{"formula": "ZnF2(110)", "case": "ligand transfer F* + SiCl4 → Cl* + SiFCl3, which hands Cl to a top Zn atom (originally bonded to 5 F), 1.65 nm² cell", "xc": "rev-vdW-DF2//r2SCAN+rVV10", "remark": "r2SCAN+rVV10 missed its lab check on barriers; a more strongly bound state lies off this path", "overall energy barrier, desorption included (largest energy rise from any state to any later state) [eV]": 0.61}
{"formula": "O vacancy complexed with added hydrogen near the interface of a Si4O5N2 film with its Si(001) substrate", "case": "z = 1.5 Å into amorphous Si4O5N2, with z = 0 at interface 1", "xc": "r2SCAN", "remark": "one site in one model; the passivant doesn't stay bonded at the defect; the same calculation in HSE06 missed its lab check", "energy of the +1/-1 charge transition level above the valence-band maximum of silicon [eV]": 0.46}
{"formula": "KNbO3 perovskite", "case": "(111) film, +2% equibiaxial in-plane strain, Cm phase, pseudocubic axes labelled so that a ≤ b ≤ c, single-domain at 0 K and fixed strain", "xc": "PBEsol", "remark": "the same calculation in r2SCAN+rVV10 missed its lab check; the cell is polar, so this may be a frozen ferroelectric's response", "lowest principal static dielectric constant": 21.5, "second-largest principal static dielectric constant": 33.8, "static dielectric constant κ along the highest-permittivity principal axis": 37.9}
{"formula": "La,W co-doped antipolar orthorhombic Pbca ZrO2 with 6.25% La and 3.12% W on the cation sites", "case": "unstressed, disorder represented by a single Zr29La2WO64 quasirandom cell", "xc": "r2SCAN+rVV10", "mean La charge state from Bader partitioning, positive for electron loss [e]": 2.15, "mean Zr charge state from Bader partitioning, positive for electron loss [e]": 2.69, "mean W charge state from Bader partitioning, positive for electron loss [e]": 3.14, "mean O charge state from Bader partitioning, positive for electron loss [e]": -1.33}
{"formula": "the transition state of the gas-phase ligand exchange Ir(Me-amd)(CO)2 + SiH3N(CH3)2 → Ir(N(CH3)2)(CO)2 + SiH3N(C(CH3)(NCH3))(CH3)", "case": "singlet path, step 2 of 2; Me-amd: N,N'-dimethylacetamidinate", "xc": "ωB97X-D3(BJ)", "distance between the Si and N atoms that become bonded in the reaction [Å]": 1.82, "Mayer bond order of the Si–N bond formed in the reaction": 0.94}
{"formula": "oxygen vacancy in low-density amorphous InGaZnO4 (4.75 g/cm³)", "case": "168-atom supercell, sample 2, EF at the CBM, referenced to ½O2", "xc": "HISS", "remark": "a learned potential made the glass; not checked against measurements", "E_form (q = +2, most stable site) [eV]": 3.63}
{"formula": "α-cristobalite SiO2(101) with 4.9 single silanols per nm²", "case": "S atom (in HNiS; bonded to H and Ni; accepting an H bond from O) of the adsorbed product of the step O-Ni(C5H5)* + H2S → O-Ni(SH)* + CpH (earlier: NiCp2 binds at O-H and loses Cp as CpH), coverage 0.61 per nm²", "xc": "PBEsol ΔSCF on r2SCAN+rVV10 geometries", "remark": "its lab check passed, but had no case like this; the product may have lower forms", "S 2p3/2 binding energy (referenced to the vacuum level of the adsorbate-free surface, calibrated to one measured line) [eV]": 168.58}
{"formula": "amorphous In-Zn-O with In:Zn = 1:1", "case": "In atom (bonded to 6 O; 3.84 Å from the defect) at an O vacancy with one H 2.0 Å away (charge -1; as H on metal; the missing O was bonded to 3 In and 1 Zn; the metals nearest to the vacant site are Zn at 1.5 Å, In at 2.0 Å, In at 2.3 Å, In at 2.8 Å and In at 3.0 Å)", "xc": "HSE06 on r2SCAN geometries", "remark": "such values missed their lab check, which had only other elements; a learned potential made the glass; it may ionize in a larger cell; metals trap two of the electrons, and in HSE06 such forms are almost never as stable as charge +1", "¹¹⁵In quadrupolar coupling constant C_Q [MHz]": 256}
{"formula": "first transition state in the aqueous oxidation of the Ge-Si bond of Ge(OH)3-SiH3 (a cluster model of SiGe) by H2O2 with HF", "case": "3 further explicit waters, etchant at 1 mol/L, its parts already together, multistep oxidation; at this point: Si-F forms and 2 H transfers", "xc": "ωB97M-V/SMD//B3LYP-D4", "Ge-Si Wiberg bond order (bond to the leaving group)": 0.91, "IAO partial charge of the central Ge [e]": 1.31, "leaving Si atom charge (IAO) [e]": 0.49}
{"formula": "a-Al2O3/a-InGa3Zn2O8 stack", "case": "O atom (bonded to 1 H at 1.00 Å, 1 Ga at 1.84 Å and 1 Zn at 2.02 Å; bonded to the added H; 0.7 Å into the amorphous InGa3Zn2O8 from the interface) at N on O's site with added H (charge +4; spin moment 2 μB; 0.4 Å into the amorphous InGa3Zn2O8 from the interface) in a stack", "xc": "HSE06", "remark": "one small model of the interface; includes a wider rearrangement of the stack; an unsure alignment", "q_IAO(O) in the ground state [e]": -0.86}
{"formula": "wurtzite gallium nitride", "sg": "P63mc, hexagonal", "case": "substitutional S impurity at the N site, q = +1", "xc": "HSE06 (partly with r2SCAN force constants) + T-matrix", "remark": "not checked against measurements; the defect's scattering is probably a little low; a charged defect's resonance can depend on the cell's size", "lowest resonant phonon-scattering frequency, sharp or broad, from the scattering phase shifts [THz]": 4.0}
{"formula": "isolated Co adatom at the A-type step (square microfacet) of Ag(111)", "xc": "PBEsol", "remark": "the same calculation in r2SCAN+rVV10 missed its lab check on barriers", "hop barrier on the terrace at the top of the step [eV]": 0.077, "diffusion barrier for hopping along the lower step edge [eV]": 0.473, "descent saddle-point energy for the hop mechanism, relative to the upper-edge adsorption site [eV]": 0.633, "Ehrlich–Schwöbel barrier via hopping (saddle-point energy at the step minus that on the terrace) [eV]": 0.550, "interlayer diffusion barrier by the exchange (push-out) mechanism, from the upper step edge [eV]": 0.236, "ΔEES for the exchange mechanism, ETS(descent) − ETS(terrace) [eV]": 0.153}
{"formula": "reaction of adsorbed TiF4 with adsorbed SiH3 to adsorbed TiF3 and adsorbed SiH3F on Si/Ti-terminated C54-TiSi2(131) (axes a < b < c)", "xc": "rev-vdW-DF2", "Ti-F bond length in the transition state (breaking bond) [Å]": 3.41, "fluorine-silicon distance in the activated complex (bond being formed) [Å]": 2.32, "transition-state imaginary-mode wavenumber with immobile slab atoms, sign dropped [cm-1]": 88, "Bader charge on the adsorbate in the transition state (net) [e]": -0.80, "ZPE correction to Ea,fwd [eV]": 0.04}
{"formula": "zero-bias MIM junction of FE ZrO2(111) (Pca2_1) with Ru(0001) on both sides", "case": "6 cation planes thick, hcp Ru strained to fit the film, abrupt single-domain model, polarization counted from cubic fluorite, with 1/2 F added for each outermost cation at its top interface, at the top electrode", "xc": "r2SCAN+rVV10", "remark": "this method missed its lab check; rough, as the potential in the film isn't linear; includes any change in the interface's bonding", "switching-induced shift of the electron injection barrier (P away from minus toward the electrode) [eV]": -0.28, "effective charge-screening length l_eff [Å]": -0.032}
{"formula": "Pca2₁ Hf0.5Zr0.5O2 with Y on 6.25% and Ta on 6.25% of the cation sites", "case": "(001) film, -2% biaxial strain, Hf14Zr14Y2Ta2O64 SQS cell, homogeneous polarization switching via Pbcm with O crossing the cation planes", "xc": "r2SCAN", "remark": "the same calculation in r2SCAN+rVV10 missed its lab check; real films switch at far lower fields", "intrinsic Ec from the steepest slope of the path (forward) [MV/cm]": 19.2, "intrinsic coercive field for backward switching, from the steepest slope of the energy path [MV/cm]": 19.4}
{"formula": "diamond-cubic germanium", "case": "complex of B on a lattice site and S on a lattice site, most favourable atomic arrangement for each defect charge", "xc": "HSE06", "hydrostatic strain-induced shift in formation energy for charge state q = 0 at ΔV/V = -1.5% [meV]": -134, "hydrostatic strain-induced shift in formation energy for charge state q = 0 at ΔV/V = +1.5% [meV]": 125, "strain-induced change in formation energy of the defect in charge state 0, most favourable orientation, (001) biaxial strain of -2% [meV]": -298, "strain-induced change in formation energy of the defect in charge state 0, most favourable orientation, (001) biaxial strain of +2% [meV]": 135, "change in defect formation energy at -1% strain under uniaxial stress along [110] for charge state 0, most favorable orientation [meV]": -92, "change in defect formation energy at +1% strain under uniaxial stress along [110] for charge state 0, most favorable orientation [meV]": -11}
{"formula": "4H-SiC(0001), with one OH on each top Si atom", "case": "ordered monolayer of the silanetriol C2H8O3Si (O-H* + R-Si(OH)3 → O-Si(OH)2R* + H2O, R = ethyl), 4.88 molecules per nm², 2 per cell", "xc": "optB88-vdW on rev-vdW-DF2 geometries", "remark": "not checked against measurements; on the hexagonally stacked one of this polytype's two terraces; the silanes aren't cross-linked", "ΔE_rxn per molecule (vs uncoated surface + gas, negative if favourable) [eV]": -0.16}
{"formula": "reaction Ir(cod)(Cp)* → Ir(cyclo[CCHCHCHCH])(cod)* + H* on Ir(211) precovered with 7.7 CO per nm²", "case": "1.82 nm² cell, cod: 1,5-cyclooctadiene", "xc": "r2SCAN+rVV10//rev-vdW-DF2", "remark": "the same calculation in rev-vdW-DF2 missed its lab check on clean surfaces' barriers; the saddle has no imaginary mode on a rigid slab; the barrier may be too low, as DFT didn't follow the whole path", "energy barrier for the surface reaction from the adsorbed initial state [eV]": 0.91}
{"formula": "initially clean W(110) with 1.2 H atoms added per nm²", "case": "recoil ejection of WH from the surface, outward-normal kick to the whole WH group incl. shared ligands, 10 W-W and 2 H-W bonds to the surface, W 1.10 Å below the highest atom, 0.85 nm² cell, 0 K, single trajectory at 10.74 eV recoil, departing fragment = kicked atoms plus ligands still attached, minus any that broke away", "xc": "r2SCAN molecular dynamics", "kinetic energy of the departing fragment along the surface normal at t = 177.79 fs [eV]": 0.81, "kinetic energy of the departing fragment along the surface normal at t = 239.74 fs [eV]": 0.44, "kinetic energy of the departing fragment along the surface normal at t = 317.54 fs [eV]": 0.29}
{"formula": "wurtzite-structure GaN containing 8.33 at.% strontium and 8.33 at.% tin relative to total cations", "case": "unstressed, disorder represented by a single Ga40Sr4Sn4N48 quasirandom cell", "xc": "PBEsol", "remark": "not checked against measurements", "open-circuit LA velocity along c, vL^D [km s⁻¹]": 7.07}
{"formula": "clean (100) surface of silicon with p(2×2) ordering of buckled dimers", "case": "C atom (in C5H5; bonded to H and 2 C, and to Si of the surface; one of 2 alike) of the adsorbed product of the step MgCp2 → Mg(C5H5)* + C5H5*, θ = 0.85 nm⁻²", "xc": "r2SCAN ΔSCF on r2SCAN+rVV10 geometries", "remark": "its lab check passed, but had no case like this; the product may have lower forms; less sure, as electrons probably drifted into a level that the hole pulls down", "C 1s binding energy (referenced to the vacuum level of the adsorbate-free surface, calibrated to one measured line) [eV]": 290.02}
{"formula": "hexafluorobutadiene adsorbed on bare θ-TaN(0001), ending in Ta", "case": "molecular adsorption, coverage 1.12 nm⁻²", "xc": "r2SCAN+rVV10", "remark": "the surface is metastable, as it has a lower form; at best metastable, as a reacted form is lower in r2SCAN+rVV10", "closest nonbonded contact between adsorbate F and surface Ta [Å]": 3.27}
{"formula": "titanium trialuminide", "sg": "I4/mmm, tetragonal", "case": "I interstitial, kick-out configuration with I on the Al site, in equilibrium with 1 bar I2, provided no compound precipitates", "xc": "r2SCAN", "remark": "not checked against measurements; the lowest interstitial has a host atom off its site, which may take a high barrier to reach; a lower, broken-up form of the interstitial isn't counted", "log10 of the iodine solubility (atoms per host atom) at 100 °C": -74.7, "log10 of the iodine solubility (atoms per host atom) at 400 °C": -43.5, "log10 of the iodine solubility (atoms per host atom) at 800 °C": -29.0}
{"formula": "alpha-alumina", "case": "complex of a substitutional Ga impurity at the Al site and interstitial O, charge +1, spin 1/2, about C1 symmetry, nucleus: O with 1 O at 1.32 Å and 2 Al at 1.88 to 2.03 Å, 1.32 Å from the atom with the most spin", "xc": "r2SCAN on HSE06 geometries", "remark": "in a test radical the isotropic part was over 25% off the all-electron value", "¹⁷O isotropic hyperfine coupling constant [MHz]": -35.7, "¹⁷O dipolar hyperfine coupling T (A∥ = a_iso + 2T) [MHz]": -49.5}